Simulation summary

Formula & Space group & System & Functional & Computed smallest direct gap [eV] \\
\hline
monoclinic Rb$_2$BiSbO$_4$ & C2, No. 5 & +1.5% axial strain in the [100] direction & HSE06 & 2.998 \\
tetragonal RbNa$_2$SbO$_4$ & I-42m, No. 121 & - & LDA & 2.713 \\